surface reaction SiClF3_ads → SiClF2_ads + F_ads on CoSi(100), Co/Si termination; RPBE//rev-vdW-DF2 (remark: not checked against measurements); reaction energy (each species adsorbed separately): -0.52 eV
clean C54-TiSi2(001), reaction Ru(tmm)(CO)3 → Ru(tmm)(CO)2* + CO* (Ru(tmm)(CO)3 = tricarbonyl(trimethylenemethane)ruthenium) at a full inhibitor layer of butanethiol (bound by BuSH → C4H9S* + H*; 5.1 per nm²), less one molecule per cell,, supercell area of 1.57 nm²; rev-vdW-DF2//r²SCAN+rVV10 (remark: not checked against measurements; the slab has a lower form); reaction energy (from the separated reactants to the adsorbed products): 0.49 eV